{"compound": "In3Ga3Al4P6Sb4", "space_group": "Cm, no. 8", "method": "N12-SX", "remark": "doubtful: it includes the strain energy of another functional's geometry", "mixing energy relative to In3Al2P3Sb2 and Ga3Al2P3Sb2 in the R3m structure [meV per atom]": 4.235}